First-principles data

Ti12AuGa3 (Pmmm)
functional: r²SCAN
Ti 3d PDOS at EF (states/eV/Ti atom): 0.73
Au 5d PDOS at EF (states/eV/Au atom): 0.049
Ga 4s PDOS at EF (states/eV/Ga atom): 0.016
Ga 4p PDOS at EF (states/eV/Ga atom): 0.16

Sc₃AgZn₂ (P4/mmm)
functional: r²SCAN
Sc 3d PDOS at EF (states/eV/Sc atom): 1.06
Ag 4d PDOS at EF (states/eV/Ag atom): 0.054
Zn 3d PDOS at EF (states/eV/Zn atom): 0.019